Simulation summary

HISS run on a Ge dangling bond (backed by three Si) near the interface of SiO2 on relaxed Si0.75Ge0.25(001), 0.5 Å into the Si0.75Ge0.25 from interface 2, total charge +1, reaction: Ge-H + H in a bond of the channel → bare Ge + H2 (remark: one path at one site in one model; may include a change elsewhere in the stack; the same calculation in HSE06 missed its lab check) finished: energy of the transition state measured from the separated neutral dangling bond, H2 gas molecule and hole at the top of the Si0.75Ge0.25 valence band = 0.93 eV, E_FS relative to isolated DB⁰ + H2(g) + h⁺ at the Si0.75Ge0.25 VBM = 0.12 eV